DFT results

Formula & Symmetry & System & Method & Remark & Result \\
\hline
Cd$_2$Ho (0001) surface & P6/mmm & terminated by half a plane of Ho over 2 Cd & r²SCAN & - & isotropic surface stress f (tensile positive) 0.0 N/m \\
Ga$_3$CuAs$_2$Se$_2$ & P-4m2 & hydrogen at an interstitial site & r²SCAN with HSE06 band edges & - & E(+/-) - E$_{VBM}$ 0.83 eV; E$_{CBM}$ - E(+/-) 0.14 eV \\
Sr$_2$B$_2$O$_5$ (100) surface & P2$_1$/c & terminated by O over Sr and O, from the bulk band edges & HSE & - & EA -0.34 eV \\
kawazulite (Bi$_2$Te$_2$Se) & - & bismuth monovacancy, growth conditions giving the lowest defect formation energy & r²SCAN+rVV10 with HSE06 band edges & - & defect formation energy with E$_F$ halfway between the VBM and CBM 1.17 eV \\
MgPSeS$_2$ & C2/m & fluorine-for-sulfur substitution & r²SCAN+rVV10 with HSE06 band edges & - & luminescence band width at 300 K for capture of an electron by the defect with charge 0 0.51 eV \\
InZr$_2$C MAX phase & - & neutral indium monovacancy, In-rich regime & r²SCAN & - & unrelaxed defect formation energy 2.89 eV; change in net magnetic moment 0.0 Bohr magnetons \\
ZnBeGe$_2$As$_4$ (101) surface & I-42m & terminated by half a plane of As over Ge & r²SCAN & - & E$_{vac}$ − E$_F$ 4.37 eV \\
stannite Cu2HgGeS4 & I-42m & neutral Hg vacancy, Hg-rich & r²SCAN & - & unrelaxed defect formation energy 1.14 eV; change in net magnetic moment 0.0 Bohr magnetons \\
Hf$_2$Ba$_3$O$_7$ & I4/mmm & potassium-for-barium substitution, site multiplicity 4, Wyckoff letter e, coordinates 0 0 0.19 & r²SCAN with HSE06 band edges & - & E(0/-) - E$_{VBM}$ 0.79 eV; E$_{CBM}$ - E(0/-) 4.40 eV \\
baddeleyite-type HfO$_2$ & - & calcium-for-hafnium substitution next to an oxygen monovacancy & r²SCAN & - & metastable E(+/0) - E$_{VBM}$ -0.04 eV \\
c-BAs & - & arsenic-on-boron antisite & HSE & - & total magnetic moment in charge state +2 0 Bohr magnetons; total magnetic moment in charge state +1 1 Bohr magnetons; total magnetic moment in charge state 0 0 Bohr magnetons \\
rhombohedral MoB$_2$ & - & Zn at infinite dilution & r²SCAN & it replaces Mo & dissolution energy at saturation 1.37 eV; ΔV 0.6 Å³ per solute atom \\
cubic diamond (C) & - & substitutional magnesium atom next to a substitutional silicon atom & r²SCAN & - & binding energy of the complex (isolated defects minus complex) for Mg$_{\mathrm{C}}^{+}$ + Si$_{\mathrm{C}}^{0}$ ⇌ (Mg$_{\mathrm{C}}$-Si$_{\mathrm{C}}$)$^{+}$ 1.27 eV; binding energy of the complex (isolated defects minus complex) for Mg$_{\mathrm{C}}^{0}$ + Si$_{\mathrm{C}}^{0}$ ⇌ (Mg$_{\mathrm{C}}$-Si$_{\mathrm{C}}$)$^{0}$ 2.24 eV; binding energy of the complex (isolated defects minus complex) for Mg$_{\mathrm{C}}^{-}$ + Si$_{\mathrm{C}}^{0}$ ⇌ (Mg$_{\mathrm{C}}$-Si$_{\mathrm{C}}$)$^{-}$ 0.30 eV; binding energy of the complex (isolated defects minus complex) for Mg$_{\mathrm{C}}^{2-}$ + Si$_{\mathrm{C}}^{0}$ ⇌ (Mg$_{\mathrm{C}}$-Si$_{\mathrm{C}}$)$^{2-}$ -1.48 eV \\
Mn$_4$Bi$_3$LaO$_{12}$ (001) surface & Pm & terminated by 2 O over Bi, O, 2 Mn, O, Bi, 2 O, 2 O and LaO & r²SCAN & - & E$_{vac}$ − E$_F$ 4.62 eV \\
CuNb2O6 & Pbcn & (100) surface, ending in half a plane of Cu over O, from the bulk band edges & r²SCAN & - & E$_{vac}$ − E$_{VBM}$ 6.86 eV \\
MgHgSe2 & P3m1 & neutral Se vacancy, site 1a at 0 0 0.63, Se-rich & r²SCAN+rVV10 & - & formation energy 1.74 eV \\
SnCoMn$_2$ & Imm2 & neutral manganese monovacancy, 2b position, fractional coordinates (0, 0.5, 0.25), manganese-rich conditions & r²SCAN & - & unrelaxed defect formation energy 0.82 eV; change in net magnetic moment 3.3 Bohr magnetons \\
YOF & R-3m & boron diffusing interstitially, rhombohedral, q = +3 & r²SCAN & In r2SCAN a form with the displaced host atom further from the guest, or the host further rearranged, lies up to 0.2 eV below the lowest compact form; In r2SCAN the search met a form with two or more host atoms on other elements' sites, 1.2 eV under the path's top & E$_{mig}$ within the (0 0 1) plane 1.03 eV; three-dimensional diffusion barrier (upper limit) 3.42 eV \\
Al$_2$Cu$_2$Te$_3$Se & C2 & tellurium monovacancy, Wyckoff position 2a at (0, 0.74, 0), chemical potentials most favourable to the defect & r²SCAN+rVV10 with HSE06 band edges & further charges may be stable & charge-state +2 formation energy (E$_F$ at the VB maximum) 2.13 eV; charge-state +1 formation energy (E$_F$ at the VB maximum) 3.02 eV; charge-state 0 formation energy (E$_F$ at the VB maximum) 2.82 eV; charge-state -1 formation energy (E$_F$ at the VB maximum) 4.61 eV; charge-state -2 formation energy (E$_F$ at the VB maximum) 5.15 eV \\
wurtzite GaN & P6$_3$mc & molybdenum-for-gallium substitution & r²SCAN with HSE06 band edges & further charges may be stable & luminescence band width at 300 K for capture of an electron by the defect with charge +2 0.50 eV \\
Ba$_2$SiSe$_4$ & P2$_1$/m & silicon self-interstitial & r²SCAN+rVV10 with HSE06 band edges & - & number of unpaired spins in charge state +4 0.00; number of unpaired spins in charge state +2 0.00; number of unpaired spins in charge state 0 0.00; number of unpaired spins in charge state -1 1; number of unpaired spins in charge state -2 0.00 \\
Sc$_2$SeS$_2$ & Immm & selenium self-interstitial & DD-RSH-CAM & further charges may be stable & E(4+/3+) - E$_{VBM}$ 0.24 eV; E$_{CBM}$ - E(4+/3+) 2.21 eV; E(3+/2+) - E$_{VBM}$ 0.41 eV; E$_{CBM}$ - E(3+/2+) 2.05 eV; E(2+/0) - E$_{VBM}$ 0.43 eV; E$_{CBM}$ - E(2+/0) 2.02 eV \\
CrTeCl & P3m1 & - & r²SCAN+rVV10 & - & theoretical smallest direct gap 1.69 eV; theoretical band gap including spin-orbit coupling 0.44 eV \\
BiCdS2Br & C2/m & Tb on Cd's site, site 2c at 0 0 0.5, in the growth that favours it most & r²SCAN with HSE06 band edges & further charges may be stable & defect formation energy with E$_F$ halfway between the VBM and CBM -0.31 eV \\